Computed values

Calculations on the fifth transition state in the aqueous cleavage of the Si-O bond of Si(OSiH3)F2-OSiH3 (a cluster model of SiO2) by H2PO4⁻ (3 further explicit waters, etchant at 1 mol/L, associative path; at this point: Si-O breaks) with ωB97M-V/SMD//B3LYP-D4 yield a Si-O Wiberg bond order (bond to the leaving group) of 0.12, an intrinsic atomic orbital charge on the central Si of 1.93 e and an intrinsic atomic orbital charge on the leaving O of -0.89 e.
With ωB97M(2)//PBE0-D3(BJ), we obtain for the gas-phase reaction AlH3(NCMe) → AlH3 + MeCN (NCMe: acetonitrile) (remark: this method missed its lab check) a bond dissociation enthalpy at 298 K of 83.7 kJ/mol.
Calculations on SiH4 adsorbed on Ge(100)-(2×1) with two H per dimer, one on each dimer atom (in-plane cell area 1.28 nm²) with transition-state theory on r²SCAN+rVV10 (remark: not checked against measurements) yield a Arrhenius activation energy of molecular desorption (250 °C) of 0.10 eV, a log10 of the prefactor of molecular desorption in s⁻¹ (250 °C) of 13.8, a log10 of the rate constant of molecular desorption in s⁻¹ (150 °C) of 12.6, a log10 of the rate constant of molecular desorption in s⁻¹ (250 °C) of 12.9, a log10 of the rate constant of molecular desorption in s⁻¹ (350 °C) of 13.0 and a log10 of the rate constant of molecular desorption in s⁻¹ (450 °C) of 13.1.
With ωB97M-V//PBE0-D3(BJ), we obtain for the gas-phase reaction SbH2F → SbH + HF (remark: not checked against measurements; the products need a change of spin) an activation enthalpy at 298 K (one step) of 223.3 kJ/mol, a Gibbs energy of activation at 298 K and 1 bar (one step) of 221 kJ/mol, a Gibbs energy of activation at 500 K and 1 bar (one step) of 219 kJ/mol and a Gibbs energy of activation at 700 K and 1 bar (one step) of 218 kJ/mol.
Calculations on CCCHCO adsorbed on the Ru(10-11) surface with rev-vdW-DF2 yield a net Bader charge on the adsorbate of -1.22 e, a work function change on adsorption (one adsorbate per 0.93 nm²) of 0.00 eV and a highest harmonic wavenumber of the adsorbate of 3034 cm-1.
With PBE0-D3(BJ)//ωB97X-D3(BJ), we obtain for the gas-phase dissociative electron attachment e⁻ + ClO3 → ClO2 + O⁻ (remark: not checked against measurements) a thermochemical threshold energy at 0 K of 0.28 eV.
With PBEsol ΔSCF on r²SCAN+rVV10 geometries, we obtain for a Sn atom (bonded to 4 O) of gaseous tetramethoxotin (Sn(OMe)4) (molecule in vacuo) a core-level Sn 3d5/2 binding-energy shift (relative to Sn bonded to 4 C in gaseous SnMe4) of 1.47 eV.
Calculations on the elementary step SiBr<sub>3</sub>Cl* → SiBr<sub>3</sub>* + Cl* over the silicon-terminated (021) facet of C49-phase TiSi<sub>2</sub> (axis convention a < c < b) with rev-vdW-DF2 (remark: not checked against measurements) yield a reaction energy (each species adsorbed separately) of -1.27 eV.
With ωB97X-D3(BJ), we obtain for gaseous SbMe2(NHMe)⁻ (doublet, anion of: dimethyl(methylamido)antimony) (remark: the ion is at best metastable) a highest Hirshfeld spin population on one methyl ligand of 0.14 and a Hirshfeld spin population on the methylamido ligand of 0.24.
Calculations on gaseous FeCp(SiH3)(CO) (name: carbonyl(cyclopentadienyl)(silyl)iron) with binary-encounter-Bethe (BEB) theory on Hartree-Fock orbitals with an ωB97M-V threshold (remark: not checked against measurements; Hartree-Fock's electronic state may differ from DFT's) yield a total electron-impact ionization cross section at 8 eV of 0.0358 Å², a total electron-impact ionization cross section at 10 eV of 0.603 Å², a total electron-impact ionization cross section at 12 eV of 1.57 Å², a total electron-impact ionization cross section at 15 eV of 3.40 Å², a total electron-impact ionization cross section at 20 eV of 7.06 Å² and a total electron-impact ionization cross section at 30 eV of 13.1 Å².
Calculations on an isolated neutral Fe–Se atom pair (pair energy minus the sum of the isolated-atom energies, lowest state found) with scalar-relativistic LDA (remark: not checked against measurements) yield an interaction energy (0.25 Å apart) of 9179.0 eV, an interaction energy (0.3 Å apart) of 6007.4 eV, an interaction energy (0.35 Å apart) of 4085.6 eV, an interaction energy (0.4 Å apart) of 2761.0 eV, an interaction energy (0.45 Å apart) of 1928.5 eV and an interaction energy (0.5 Å apart) of 1393.8 eV.
With optB88-vdW//rev-vdW-DF2, we obtain for the reaction Ir(acac)2* + O* → Ir(CH3C(O)CC(CH3)O)(acac)* + OH* on Ir(111) (acac: acetylacetonate) (remark: the same calculation in rev-vdW-DF2 missed its lab check; the barrier may be too low, as DFT didn't follow the whole path) an activation barrier from the separately adsorbed reactants of 1.64 eV.
With r²SCAN+rVV10, we obtain for a free-standing (-101) slab of monoclinic (P21/c) ZrO<sub>2</sub> with 8 cation layers (3 HF adsorbed on each surface per 35 Å² cell) (remark: not checked against measurements; sensitive to the arrangement of H; the k-mesh can miss a band edge) an electron affinity (from the bulk band edge, mean of both faces) of 3.83 eV.
Calculations on (cyclopentadienyl)tris(dimethylamido)hafnium adsorbed on a full inhibitor layer of butylphosphonic acid (bound by BuPO3H2 + OH* → PC4H10O3* + H2O; 3.3 per nm²) on amorphous HfO2 with 6.7 OH per nm² (1.19 nm² cell, gas at 10 Pa) with transition-state theory on optB88-vdW//r²SCAN+rVV10 (remark: not checked against measurements; one patch of a glass that a learned potential made; with estimated vibrations) yield a log10 of the equilibrium fractional coverage by the intact molecule, ignoring reactions (250 °C) of -5.1.
With CCSD(T)//ωB97X-D3(BJ), we obtain for the gas-phase dissociation IO2 → IO + O (remark: not checked against measurements) a bond dissociation energy at 0 K of 2.53 eV.
Calculations on the reaction Hhfac → hfac* + H* (by O-H scission; Hhfac = hexafluoroacetylacetone (enol)) on Mo(110) (clean surface) (at a gas pressure of 10 Pa, in a 1.12 nm² simulation cell) with transition-state theory on rev-vdW-DF2//r²SCAN+rVV10 (remark: this method missed its lab check on sticking probabilities; a lower path may exist; with estimated vibrations) yield a log10 of the rate constant of the reaction from the adsorbed state in s⁻¹ (250 °C) of 6.6.